| formula | space group | case | method | remark | result |
|---|---|---|---|---|---|
| MoP2 (molybdenum diphosphide) | Cmc21, No. 36 | - | optB88-vdW | - | N(E) within ~0.4 eV of EF 0.180 states/eV per atom |
| MgZr2Pd9 | P4/mmm | neutral Mg-on-Pd antisite (site 2 of 4), 24-atom cell, from the pure elements | r2SCAN-L | doubtful: it includes the strain energy of another functional's geometry | formation energy 0.49 eV |